First-principles data

HfPdAs (I4/mmm, no. 139); r²SCAN; absolute value of the nuclear quadrupole coupling constant of arsenic 44.8 MHz; highest pure quadrupole resonance frequency of arsenic 22.4 MHz
BaPdAs (P63/mmc); r2SCAN+rVV10; absolute value of the nuclear quadrupole coupling constant of arsenic 105 MHz; highest pure quadrupole resonance frequency of arsenic 52.5 MHz